DFT results

[r2SCAN+rVV10] m-Hf0.5Zr0.5O2 (001) slab in vacuum (P21/c, 6 cation layers), Hf and Zr in alternate planes, in-plane lattice relaxed, with areas as cut, bare (remark: not checked against measurements; the film left that phase as it relaxed, and what it became depends on the search): cation interlayer distance d_1,2, counted from the surface and averaged over the two sides of the slab = 2.430 Å, cation interlayer distance d_2,3, counted from the surface and averaged over the two sides of the slab = 2.857 Å, cation interlayer distance d_3,4, counted from the surface and averaged over the two sides of the slab = 2.414 Å
[r2SCAN+rVV10] m-ZrO2 (111) slab in vacuum (P21/c, 5 cation layers), with 6 H2O taken up on each face per 49 Å² cell (remark: not checked against measurements): cation interlayer distance d_1,2, counted from the surface and averaged over the two sides of the slab = 2.841 Å, cation interlayer distance d_2,3, counted from the surface and averaged over the two sides of the slab = 2.850 Å
[r2SCAN+rVV10] unsupported 6-cation-layer HfO2 (110) slab cleaved from the tetragonal P42/nmc phase, indexed on a 3.6 × 3.6 × 5.2 Å cell, at +1.5% biaxial strain, bare, held to its symmetry (remark: not checked against measurements; keeps its phase only while its symmetry is held): cation interlayer distance d_1,2, counted from the surface and averaged over the two sides of the slab = 2.561 Å, cation interlayer distance d_2,3, counted from the surface and averaged over the two sides of the slab = 2.533 Å, cation interlayer distance d_3,4, counted from the surface and averaged over the two sides of the slab = 2.521 Å